Calculated properties

hexagonal PdSe (#194) by DFT-PBEsol -> DOS within ~0.2 eV of E_F 0.459 states/eV per atom, Hill shear modulus 11.22 GPa, Young's modulus (Voigt–Reuss–Hill average) 32.74 GPa, relative total energy (P42/m phase taken as zero) 32.16 meV per atom
tetragonal NaPb (#123) by DFT (r2SCAN) (remark: without LO-TO splitting) -> highest Γ-point phonon frequency 161 1/cm
orthorhombic ZrV (#65) by DFT-PBEsol -> ρ_calc 6.814 g/cm3, mean nearest-neighbor separation 2.730 Å, unit cell dimension a 3.360 Å, unit cell dimension b 4.793 Å, unit-cell edge length c 4.303 Å, average distance from the V site to its 14 nearest neighbors 3.016 Å
beta-Si3N4, [0001] axis strained uniaxially by +3% by GFN1-xTB (tight binding) -> energy difference ΔE with respect to the unstrained lattice 9.781 meV per atom, longitudinal stress in uniaxial tension (+) or compression (−) 9.164 GPa
Co4NiSi10 (C2/m), -1.2% uniaxial strain along [010] by optB88-vdW -> volume per atom 13.1 Å3/atom
Cd4Hg2STe5 (P3m1) by MACE-MPA-0 (machine-learned potential) -> volume per atom 35.3 Å3/atom
orthorhombic HfZr2MoSi4 (#47) by DFT-PBEsol -> ρ_calc 7.170 g/cm3, mean nearest-neighbor separation 2.646 Å, unit cell dimension a 3.736 Å, unit cell dimension b 4.635 Å, unit-cell edge length c 7.614 Å, average distance from the Mo site to its 4 nearest neighbors 2.613 Å
infinite-layer CaFeO2 (#123) by DFT-PBEsol -> net magnetization 0.77 μB/atom
sulvanite-type Cu3VTe4 by DFT (r2SCAN) -> computed minimum direct band gap 1.011 eV
rhombohedral MnFeO3 (#161) by DFT-PBEsol -> unit cell dimension a 4.950 Å, unit-cell edge length c 13.39 Å, ρ_calc 5.569 g/cm3, mean nearest-neighbor separation 1.915 Å, shortest O–neighbor distance in the first coordination shell 1.902 Å, maximum first-shell bond length around oxygen 2.121 Å; vs lab value: MnFeO3 (bixbyite, Ia-3): density 4.945 g/cm³
orthorhombic perovskite BaTiO3 by DFT (r2SCAN) -> computed minimum direct band gap 3.321 eV; vs lab value: BaTiO3 (P4mm): smallest direct gap 3.05 eV (298 K, optical absorption)
tetragonal ordered KCl0.5Br0.5 (#123), P = 4.5 GPa by DFT-PBE -> volume per atom 29.0 Å3/atom
tetragonal Zn4ZrP2As2 (#123), +1% isotropic strain within the (001) plane by DFT-PBE -> DOS within ~0.2 eV of E_F 0.164 states/eV per atom
orthorhombic Ba2SrTi3O9 (#38) by DFT-PBE -> computed minimum direct band gap 2.736 eV
tetragonal HfWSe5 (#107), P = 2 GPa by DFT-PBEsol -> DOS within ~0.2 eV of E_F 0.557 states/eV per atom
trigonal TiO2 (#152) by DFT (LDA) (remark: doubtful) -> hole effective mass (harmonic mean over directions) 1.604 m_0; vs lab value: TiO2 (anatase, I41/amd): hole mass 0.8 m_e